Q: What does DFT-PBEsol give for cubic Al2RuLi [Fm-3m, no. 225]?
A: The volume is 13.3 Å³/atom.

Task: estimate the DFT-r2SCAN result for tetragonal Al5Ga4In3As12 [I-4, no. 82].
Answer: volume 24.1 Å³/atom

Task: estimate the HSE06+D3 result for monoclinic TaIBr3 [C2/m, no. 12].
Answer: volume 29.5 Å³/atom

Q: What does r2SCAN+U give for Ca2MgV4Si8O22F2 [C2/m]?
A: The volume is 11.9 Å³/atom.

Task: estimate the DFT-r2SCAN result for hexagonal Al20BeLuB41 [P-6, no. 174].
Answer: volume 8.6 Å³/atom

Task: estimate the r2SCAN+rVV10 result for monoclinic Al5AgTe2Se6 [P2, no. 3].
Answer: volume 26.0 Å³/atom

Q: What does DFT-r2SCAN give for SrScIr [P4/nmm]?
A: The volume is 25.6 Å³/atom.

Q: What does DFT-r2SCAN give for La3SiN [Pm-3m]?
A: The volume is 25.2 Å³/atom.